First-principles data

formula  space group  system  functional  remark  result
AlBN2  -  sheet  DFT-PBE  doubtful: the cell and its end members may not have kept one structure  mixing enthalpy ΔH_mix with respect to BN and AlN in the same 2D structure 287.0 meV/atom
Hf6C5  C2/m  Cl_C (site 1 of 3), 20% Cl doping  DFT-PBE  -  density of states within about 0.4 eV of the Fermi energy 0.350 states/eV per atom